Simulation summary

When the etch reaction HfF4(s) + 2 NH3(g) → HfF4(NH3)2(g) of HfF4 in its bulk form (C2/c) is calculated with rev-vdW-DF2//r2SCAN+rVV10 (remark: only r2SCAN+rVV10 has a lab check's verdict), the energy of the overall reaction per atom removed is 0.20 eV.
We ran ωB97M-V//r2SCAN+rVV10 on the etch reaction CoCl2(s) + 2 HBr(g) → CoBr2(g) + 2 HCl(g) of CoCl2 in its bulk form (R-3m) (remark: only r2SCAN+rVV10 has a lab check's verdict) and found that its energy of the overall reaction per atom removed is 2.12 eV.